Compound & Space group & Theory & Result & experiment \\
\hline
Pr$_2$S$_5$Sn & Pbam & r2SCAN & theoretical density 5.21 g/cm³; energy relative to competing phases -19 meV per atom & density 5.382 g/cm³ (orthorhombic, from X-ray cell) \\
NaO$_2$Sc & Fd$\bar{3}$m & r2SCAN & magnetic moment per atom 0.00 μ_B/atom & - \\
CdClGaS$_2$ & P3m1 & vdW-DF-cx & volume per atom 22.3 A^3/atom & - \\
Se$_3$TaTl & P6$_3$mc & r²SCAN+rVV10 & calculated band gap 0.00 eV & - \\